Computed values

At the HSE06 ΔSCF on r2SCAN geometries level, interstitial Ir in 4H-SiC in P63mc (4H polytype, charge +1, atom: Ir with 3 C at 1.83 to 2.16 Å and 4 Si at 2.18 to 2.46 Å, part of the defect) (remark: such values missed their lab check, which had only other elements; the frozen core may make Ir's shifts too large) shows an Ir 4f binding energy minus that of iridium substituting for silicon in charge state +1 of -1.18 eV.